Calculations on tetragonal SnAgCs2Br5Cl [#107] with PBEsol yield an elastic constant C33 of 49.87 GPa, an elastic constant C44 of 9.80 GPa, a Poisson's ratio (Hill average) of 0.323, a longitudinal speed of sound in a polycrystal of 3.073 km/s, a transverse speed of sound in a polycrystal of 1.570 km/s and an elastic Debye temperature of 164.1 K.

With r2SCAN, we obtain for hexagonal Sc3NiGa3Ge2 (scandium nickel gallium germanide) [#189] an elastic constant C33 of 195.9 GPa, an elastic constant C44 of 83.34 GPa, a Poisson's ratio (Hill average) of 0.267, a longitudinal speed of sound in a polycrystal of 5.385 km/s, a transverse speed of sound in a polycrystal of 3.035 km/s and an elastic Debye temperature of 392.8 K.

Calculations on Ta3Mo2CN4 [P3m1] with HSE06 yield an elastic constant C33 of 873.6 GPa, an elastic constant C44 of 229.1 GPa, a Poisson's ratio (Hill average) of 0.225, a longitudinal speed of sound in a polycrystal of 7.461 km/s, a transverse speed of sound in a polycrystal of 4.444 km/s and an elastic Debye temperature of 670.2 K.

With LDA, we obtain for tetragonal Ba3AsClBr2 [#123] an elastic constant C33 of 86.29 GPa, an elastic constant C44 of 8.89 GPa, a Poisson's ratio (Hill average) of 0.286, a longitudinal speed of sound in a polycrystal of 3.652 km/s, a transverse speed of sound in a polycrystal of 1.998 km/s and an elastic Debye temperature of 198.4 K.

Calculations on MnWN2 [P63/mmc] with r2SCAN (remark: doubtful) yield an elastic constant C33 of 553.6 GPa, an elastic constant C44 of 62.03 GPa, an orbital moment of the most magnetic element of 0.006 μB, a Poisson's ratio (Hill average) of 0.298, a longitudinal speed of sound in a polycrystal of 6.366 km/s and a transverse speed of sound in a polycrystal of 3.416 km/s.

With PBEsol, we obtain for hexagonal Ru3Zr3GeSi2 [#189] an elastic constant C33 of 280.9 GPa, an elastic constant C44 of 121.1 GPa, a Poisson's ratio (Hill average) of 0.285, a longitudinal speed of sound in a polycrystal of 6.434 km/s, a transverse speed of sound in a polycrystal of 3.525 km/s and an elastic Debye temperature of 465.9 K.

Calculations on HfPd9Ga2 [P4/mmm] with PBEsol yield an elastic constant C33 of 237.0 GPa, an elastic constant C44 of 96.63 GPa, a Poisson's ratio (Hill average) of 0.343, a longitudinal speed of sound in a polycrystal of 4.837 km/s, a transverse speed of sound in a polycrystal of 2.364 km/s and an elastic Debye temperature of 322.2 K.

Calculations on tetragonal TiGeO4 [#82] (on the lattice of SiGeO4) with vdW-DF2 yield an elastic constant C33 of 33.57 GPa, an elastic constant C44 of 6.29 GPa, a Poisson's ratio (Hill average) of 0.401, a longitudinal speed of sound in a polycrystal of 3.274 km/s, a transverse speed of sound in a polycrystal of 1.333 km/s and an elastic Debye temperature of 178.7 K.

With r2SCAN, we obtain for hexagonal Li2NbVTe4 (lithium niobium vanadium telluride) [#187] an elastic constant C33 of 79.04 GPa, an elastic constant C44 of 32.23 GPa, a Poisson's ratio (Hill average) of 0.228, a longitudinal speed of sound in a polycrystal of 3.990 km/s, a transverse speed of sound in a polycrystal of 2.368 km/s and an elastic Debye temperature of 277.0 K.

With rVV10, we obtain for trigonal HfNbSe4 (hafnium niobium selenide) [#164] an elastic constant C33 of 49.68 GPa, an elastic constant C44 of 13.85 GPa and a Poisson's ratio (Hill average) of 0.234.

Calculations on Zr3NbFe2 [P4/mmm] with r2SCAN yield an elastic constant C33 of 204.8 GPa, an elastic constant C44 of 64.33 GPa, a Poisson's ratio (Hill average) of 0.314, a longitudinal speed of sound in a polycrystal of 5.512 km/s, a transverse speed of sound in a polycrystal of 2.870 km/s and an elastic Debye temperature of 369.5 K.

Calculations on Ca5Bi2OSe [P4/mmm] with PBEsol yield an elastic constant C33 of 96.49 GPa, an elastic constant C44 of 25.69 GPa, a Poisson's ratio (Hill average) of 0.232, a longitudinal speed of sound in a polycrystal of 4.270 km/s, a transverse speed of sound in a polycrystal of 2.521 km/s and an elastic Debye temperature of 279.9 K.

With PBEsol, we obtain for hexagonal Sc2Co3Fe intermetallic [#194] an elastic constant C33 of 250.9 GPa, an elastic constant C44 of 48.91 GPa, a largest spin moment on one atom of 1.985 μB, a Poisson's ratio (Hill average) of 0.328, a longitudinal speed of sound in a polycrystal of 5.703 km/s and a transverse speed of sound in a polycrystal of 2.883 km/s.

Calculations on V2Mn4GeSi [P4/mmm] with HSE06 yield an elastic constant C33 of 460.4 GPa, an elastic constant C44 of 98.88 GPa, a Poisson's ratio (Hill average) of 0.293, a longitudinal speed of sound in a polycrystal of 7.430 km/s, a transverse speed of sound in a polycrystal of 4.017 km/s and an elastic Debye temperature of 595.6 K.

With HSE06, we obtain for tetragonal YTiNbIr2 intermetallic [#119] an elastic constant C33 of 252.6 GPa, an elastic constant C44 of 43.72 GPa, a Poisson's ratio (Hill average) of 0.358, a longitudinal speed of sound in a polycrystal of 4.852 km/s, a transverse speed of sound in a polycrystal of 2.280 km/s and an elastic Debye temperature of 283.2 K.

With HSE06, we obtain for tetragonal Co4CdIn3 intermetallic [#123] an elastic constant C33 of 225.6 GPa, an elastic constant C44 of 93.11 GPa, a Poisson's ratio (Hill average) of 0.270, a longitudinal speed of sound in a polycrystal of 5.043 km/s, a transverse speed of sound in a polycrystal of 2.831 km/s and an elastic Debye temperature of 383.9 K.